Simulation summary

alpha-quartz SiO2 (P3221), Mg on Si's site next to P on Si's site, charge 0, spin 1/2, about C1 symmetry, nucleus: O with 1 Si at 1.58 Å and 1 Mg at 1.86 Å, 2.81 Å from the atom with the most spin
functional: hybrid DFT (HSE06)
remark: HSE06, which gave the structure, may spread the hole too far
principal component of A(¹⁷O) with the smallest absolute value: 3.62 MHz
¹⁷O principal hyperfine coupling constant (middle by magnitude): 4.01 MHz
¹⁷O A-tensor eigenvalue of largest magnitude: -63.3 MHz
core contribution to the ¹⁷O Fermi contact term: 18.7 MHz